First-principles data

## AlB2-type LuB2 (P6/mmm)
r2SCAN results
Young's modulus: 415 GPa